Zn3SeTe2 in Cc | TASK | hole mass (harmonic mean over directions) 0.290 m_e
Al3N2As in R32 | TASK | hole mass (harmonic mean over directions) 1.833 m_e
Sn3O4 in P21/c, +0.75% uniaxial strain along [001] | rev-vdW-DF2 | hole mass (harmonic mean over directions) 2.510 m_e | energy relative to the unstrained cell 0.187 meV/atom | uniaxial stress, positive in tension 0.559 GPa
Mo2W2SSe7 in P3m1, +0.5% biaxial strain in the (0001) plane | DFT-LDA | hole mass (harmonic mean over directions) 1.148 m_e
wolframite-type gallium orthotantalate, +3% biaxial strain in the (001) plane | HSE (remark: doubtful) | hole mass (harmonic mean over directions) 1.662 m_e
intermetallic YNbNi2Sn2 in R3m | r²SCAN | hole mass (harmonic mean over directions) 0.783 m_e
Mg2HgZnS4 in P3m1 | r²SCAN | hole mass (harmonic mean over directions) 0.509 m_e
silver gallium disulfide (AgGaS2) in P3m1, +3% uniaxial strain along [11-20], other dimensions held | GGA-PBEsol (remark: doubtful) | hole mass (harmonic mean over directions) 0.559 m_e
Li2ZnSiTe4 in I-42m | TASK | hole mass (harmonic mean over directions) 0.878 m_e
C2H6Zn in P2_1/c, at 1 GPa | DFT-LDA (remark: doubtful) | hole mass (harmonic mean over directions) 1.832 m_e
cotunnite (plumbous chloride) | r²SCAN | hole mass (harmonic mean over directions) 1.912 m_e
CdMgSi2As4 in I-4 | r²SCAN | hole mass (harmonic mean over directions) 0.248 m_e | shear modulus (Hill average) 33.73 GPa | Young's modulus (Hill average) 86.77 GPa | elastic constant C11 105.4 GPa | elastic constant C12 48.75 GPa
Rb3TaS4 in I-43m | r²SCAN | hole mass (harmonic mean over directions) 1.631 m_e
TaNa2CsSe3O in Cm, at 1 GPa | DFT-LDA | hole mass (harmonic mean over directions) 1.043 m_e
dialuminum tritelluride (Al2Te3) in I4_1md | mBEEF | hole mass (harmonic mean over directions) 0.536 m_e
Zn4O3S in I-42m | r²SCAN | hole mass (harmonic mean over directions) 0.483 m_e
thallium iron chloride (TlFeCl6) in R-3 | GGA-PBEsol (remark: doubtful: the gap is so narrow that the bands may be inverted) | hole mass (harmonic mean over directions) 2.329 m_e
PbGeTeO6 in P-6c2 | DFT-LDA | hole mass (harmonic mean over directions) 0.715 m_e
BaS in Pm-3m, at 6 GPa | GLLB-SC (remark: doubtful) | hole mass (harmonic mean over directions) 0.511 m_e
C4H10Se in P1, on the lattice of C4H10S | rVV10 | hole mass (harmonic mean over directions) 2.964 m_e
C4H8Cl2N8Zn in P2_1/c, at 3 GPa | HSE06+D3(BJ) (remark: doubtful) | hole mass (harmonic mean over directions) 6.396 m_e
C6N6O3 in P21, +1.5% biaxial strain in the (001) plane | rVV10 (remark: doubtful) | hole mass (harmonic mean over directions) 4.143 m_e
ZnBeSi2As4 in I-42m | r²SCAN | hole mass (harmonic mean over directions) 0.213 m_e | median energy of the optical transitions 4.535 eV
orthorhombic tridymite (silicon(IV) oxide) in C222_1 | M11-L (remark: doubtful) | hole mass (harmonic mean over directions) 2.380 m_e
C8H8N18O8 in P-1, +1% biaxial strain in the (001) plane | r2SCAN+D3(BJ) | hole mass (harmonic mean over directions) 5.114 m_e | energy relative to the unstrained cell 0.232 meV/atom | mean in-plane stress, positive in tension 0.352 GPa
Sr2YTaO6 in P21/c, at 12 GPa | r²SCAN (remark: doubtful) | hole mass (harmonic mean over directions) 3.211 m_e
Ga4AlAsP4 in Imm2 | r²SCAN | hole mass (harmonic mean over directions) 0.255 m_e
elemental silicon (Si) in C2/m, +3.6% biaxial strain in the (010) plane, other dimensions held | WC | hole mass (harmonic mean over directions) 0.245 m_e [measured: unstrained Si (Fd-3m): hole mass 0.49 m_e (300 K)]
C26H10F4S4 in P2_1/c, at 2 GPa | r2SCAN+rVV10 (remark: doubtful: the k-points may have missed a band edge, or a crossing of bands) | hole mass (harmonic mean over directions) 4.110 m_e
Al3In3As4P2 in Cm | r²SCAN | hole mass (harmonic mean over directions) 0.251 m_e
C3H6CrN2O6 in P2_1/m | r²SCAN (remark: doubtful) | hole mass (harmonic mean over directions) 5.365 m_e
krypton (Kr) in P6_3/mmc, -1% uniaxial strain along [1-100] | DFT-LDA | hole mass (harmonic mean over directions) 1.733 m_e